DFT results

* Mg2Nb2S7 in C2/m: DFT-PBEsol compression modulus 40 GPa
* TiB3N4 in No. 6: DFT-HSE06 compression modulus 265 GPa
* intermetallic VIrGa in No. 107: DFT-PBEsol compression modulus 218 GPa
* hafnium vanadium molybdenum silicide (Hf6VMoSi4) in No. 12: DFT-PBEsol compression modulus 154 GPa
* Zn3SeTe2 in No. 186: SOGGA compression modulus 55 GPa
* silver lutetium bromide (Ag3LuBr6) in No. 146: DFT-PBEsol compression modulus 40 GPa
* Mg2GeO4 in No. 74: rigid-ion Morse (force field) compression modulus 162 GPa; vs measured: Mg2GeO4 (olivine, Pnma): bulk modulus = 120 GPa (single crystal, 298 K, adiabatic)
* AgPSnS4 in No. 74: DFT-PBEsol compression modulus 71 GPa
* Sn3Ge3S3TeSe2 in No. 8: PET-MAD-S 1.6 (machine-learned potential) compression modulus 27 GPa
* In5P3AsSb in Cm: PET-MAD-S 1.6 (machine-learned potential) compression modulus 58 GPa
* Pb2SSe in No. 166: DFT-PBEsol compression modulus 57 GPa
* Cd4SeSPo2 in No. 82: DFT (LDA) compression modulus 55 GPa
* intermetallic YAu4Ag2 in No. 139: PET-MAD-S 1.6 (machine-learned potential) compression modulus 109 GPa
* lithium hafnium iodide (Li2HfI6) in No. 162: DFT (LDA) compression modulus 20 GPa
* Sc4Bi3SbSe4 in No. 107: DFT-PBEsol compression modulus 56 GPa
* Fr3OI in P63/mmc: DFT-PBEsol compression modulus 11 GPa
* Al2BPAs2 in No. 156: MACE-MPA-0 (machine-learned potential) compression modulus 85 GPa
* In5AlSb5As in No. 156: DFT-PBEsol compression modulus 46 GPa
* intermetallic ZrTiCo6Al4 in No. 139: DFT-PBEsol compression modulus 183 GPa
* intermetallic Sr8RuIr3 in No. 221: DFT-HSE06 compression modulus 38 GPa
* TaNb2Si2C5 in P3m1: DFT-PBEsol compression modulus 210 GPa
* La3CSb in No. 221: DFT-PBEsol compression modulus 69 GPa
* Zr2Pt2GeSi in No. 160: DFT-PBEsol compression modulus 164 GPa
* In3GaTe2Se2 in R3m: rVV10 compression modulus 26 GPa